Computed values

At the HSE06 level, a neutral vacant vanadium site (Va(V)) (site 4 of 4) in C4GaV8 (P-1) (26-atom cell) shows a density of states within about 0.4 eV of the Fermi level of 0.426 states/eV per atom.

At the r2SCAN level, a substitutional Ca impurity at the Sn site (Ca(Sn)) in tin(IV) sulfide (SnS2) (I41/amd) (1 in 8) (remark: doubtful: it includes the strain energy of another functional's geometry) shows a substitution energy of -0.53 eV.

At the vdW-DF-C09 level, a neutral vacant In site (Va(In)) in In2N3Sc (Immm) (30-atom cell) (remark: doubtful: the moment doesn't fit the electron count, so bands are partly filled on this k-mesh) shows a net spin moment of the cell of 1.605 μB and a largest spin moment on one atom of 0.226 μB.

At the r2SCAN level, a substitutional Bi impurity at the Pb site (Bi(Pb)) (site 1 of 3) in Pb3Se2Sn3Te4 (Cm) (1 in 9) shows a computed widest gap near the Fermi level of 0.310 eV and a computed gap between filled and empty levels of 0.000 eV.

At the HSE06 level, a neutral vacant Mg site (Va(Mg)) (next to 2 In and 10 Mg) in BiInMg14 (P-6m2) (48-atom cell, from the pure elements) (remark: doubtful: it includes the strain energy of another functional's geometry) shows a defect formation energy of 0.55 eV.

At the r2SCAN level, the (010) surface plane of FeO6Sr2Ta (P21/c) (5.6 Å film) (remark: not the ground state) shows an ionization energy of 3.82 eV.

At the LDA level, Sb substituting for Se in Cu2PdGeSe4 (I-42m) (1 in 16) shows a density of states within about 0.4 eV of the Fermi level of 0.516 states/eV per atom.

At the PBEsol level, HfMgSc2 (P4/mmm) shows an energy of formation of -0.03 eV/atom.

At the r2SCAN level, a substitutional Bi impurity at the Zn site (Bi(Zn)) in BF5Zn (C2/c) (1 in 4) shows a computed widest gap near the Fermi level of 3.436 eV and a computed gap between filled and empty levels of 1.812 eV.

According to r2SCAN, YPd9In2 (P4/mmm) has a lattice constant a of 4.042 Å and a lattice constant c of 12.05 Å.

At the MS-B86bl level, a substitutional Au impurity at the Rh site (Au(Rh)) (6-fold site) in Rh7Sb6Yb4 (Im-3m) (1 in 14) shows a density of states within about 0.4 eV of the Fermi level of 0.373 states/eV per atom.

According to HSE06, As6Ca5LuSr3 (P31m) (middle pair) (remark: doubtful: it includes the strain energy of another functional's geometry) has an interaction energy of the pair (negative for attraction) of 0.070 eV.

At the vdW-DF3-opt2 level, the (100) surface of TiNbSb (I4mm) (5.3 Å film) shows a density of states within about 0.2 eV of the Fermi level of 1.340 states/eV per atom.

According to HSE12, the (111) surface plane of F6OsRb2 (Fm-3m) (14.9 Å film) has a net moment of 0.22 μB/atom.

At the HSE06 level, CuH2K (C2/m) (remark: doubtful: it includes the strain energy of another functional's geometry) shows an energy of formation of -0.18 eV/atom.

According to r2SCAN, a substitutional Mg impurity at the Na site (Mg(Na)) in monoclinic sodium hydroxide (1 in 8) (remark: doubtful) has a net spin moment of the cell of 0.125 μB and a largest spin moment on one atom of 0.003 μB.

According to MS0, the (10-10) surface plane of AlIrTh (P-62m) (18.5 Å film) (remark: doubtful: it includes the strain energy of another functional's geometry) has a surface energy of 1.69 J/m2.

According to PET-OMat-S (machine-learned potential), As3Fe3Ta2Ti (Amm2) has a bulk modulus of 189 GPa.

According to MACE-MPA-0 (machine-learned potential), a neutral S vacancy (site 2 of 2) in Pb4S3Se (R-3m) (32-atom cell, from the pure elements) has a defect formation energy of 1.97 eV.

At the r2SCAN level, a neutral vacant Ag site (Va(Ag)) (site 1 of 2) in Ag3Se2TaTe2 (Cmm2) (32-atom cell) shows a mean outward shift of the defect site's first shell of neighbours of -0.179 Å and a largest shift of a host atom of 0.212 Å.

At the r2SCAN level, BaAgF5 (P-1) shows a volume of 15.7 Å³/atom.

According to HSE06, Ti substituting for Ta (10-fold site) in Ta2Si (Pnma) (1 in 16) has a density of states within about 0.4 eV of the Fermi level of 0.268 states/eV per atom.

According to r2SCAN, Mo substituting for W in Nb2WCo8Al (R3m) (1 in 4) (remark: doubtful) has a net spin moment of the cell of 52.96 μB.

At the PBEsol level, the (100) surface plane of CuIn2PSe2 (I-4m2) (4.1 Å film) shows a computed smallest direct gap of 0.495 eV.

At the PBEsol level, Cu3MgNi2 (R-3m) shows a bulk modulus of 147 GPa.

According to r2SCAN, ordered Ta0.5Nb0.5W7 (Cmmm) has a lattice constant a of 6.359 Å, a lattice constant b of 9.023 Å and a lattice constant c of 8.987 Å.

At the r2SCAN level, the (110) surface plane of GaMnNiRh (F-43m) (6.2 Å film) shows a computed band gap of 0.00 eV.

At the WC level, a film with its surfaces parallel to the (010) planes of AuCaZn2 (about 10 Å thick (on the ordered crystal's own axes)) shows a work function of 1.89 eV.

According to HSE06, Ge4NiPt3Y2 (C222) (remark: doubtful: it relaxed to a cell whose proportions differ from the given one's by over 8%) has a density of states within about 0.4 eV of the Fermi level of 0.387 states/eV per atom.

According to PBEsol, the (11-20) surface plane of HgP2 (Cm) (10.0 Å film) has a work function of 4.62 eV.

According to r2SCAN+D3(BJ)-ATM, the (010) surface plane of AgInSe3Zn (Cm) (8.3 Å film) has an electron affinity of 4.20 eV.

According to r2SCAN+rVV10, As2FeZr6 (P-62m) has a density of states within about 0.4 eV of the Fermi level of 0.863 states/eV per atom.